Calculations on ZnPbTi4N2 (space group P-6m2) (+1.6% biaxial strain in the (0001) plane) with DFT (LDA) yield a volume per atom of 13.7 A^3/atom. With MACE-MPA-0 (machine-learned potential), we obtain for AuCo2InSn4 (space group P-3m1) an E_f of -0.08 eV/atom. With HSE06+D3, we obtain for SnO (space group Cmce) (under an applied pressure of 4 GPa) a calculated direct gap E_g,dir of 2.199 eV and a directionally averaged hole effective mass (harmonic mean) of 0.716 m_0. As measured, SnO (P4/nmm) at ambient pressure has a smallest direct gap of 2.27 eV. With DFT-r2SCAN, we obtain for Ru3Ir (space group P3m1) (biaxially strained by -3.6% in the (0001) plane) a density of electronic states g(E) within roughly 0.4 eV on either side of the Fermi level of 0.799 states/eV per atom, an E(ε) − E(0) of 94.20 meV per atom and a ⟨σ_∥⟩ (tension positive) of -33.08 GPa. With PET-OMat-S (machine-learned potential), we obtain for InCrO2 (space group C2/m) (+1.5% (010) biaxial strain, out-of-plane dimension fixed) an E(ε) − E(0) of 6.153 meV per atom and a ⟨σ_∥⟩ (tension positive) of 4.661 GPa. With PET-OMat-S (machine-learned potential), we obtain for Ti2Te3 (space group R-3) (biaxially strained by -3% in the (10-10) plane) a volume per atom of 24.6 A^3/atom. Calculations on 6H-SiC (under +5.4% shear between [11-20] and [1-100]) with EDIP (force field) yield an E(ε) − E(0) of 14.26 meV per atom and a shearing stress of 7.981 GPa. With DFT-PBEsol, we obtain for Cs2LiSbCl6 (space group Fm-3m) a Voigt–Reuss–Hill shear modulus of 12.39 GPa, an aggregate Young's modulus Y (VRH) of 31.62 GPa, an elastic stiffness coefficient c11 of 39.42 GPa, an elastic stiffness coefficient c12 of 15.49 GPa and an elastic stiffness coefficient c44 of 12.69 GPa.